Computed values

crystal	symmetry	functional	result
LiMoAsS	R3m	derived from AFQMC on cohesion (with the RPA's size correction)	correlation contribution to the cohesive energy 3.31 eV per atom
FeInMgO4	R3m, rhombohedral	r²SCAN+U	bulk modulus 164 GPa
O9Si3Sr2Yb	C2/c, monoclinic	HSEsol	volume 14.2 Å³ per atom
GeSSe3	Pmmn, orthorhombic	r²SCAN+rVV10	net magnetic moment 0.00 μB per atom
MnCo2B	Immm	DFT (r2SCAN)	shear modulus 77 GPa; Young's modulus 204 GPa
Mg3NiO20Ru3SbU2	Cmm2, orthorhombic	DFT (r2SCAN)	formation energy -2.13 eV per atom
Na4Mn2Sc3RhS10	P3m1	DFT (r2SCAN)	density 3.20 g/cm³; energy above competing phases 16 meV/atom; cohesive energy 4.50 eV/atom
BNb2	I4/mcm, tetragonal	DFT (r2SCAN)	formation energy -0.50 eV per atom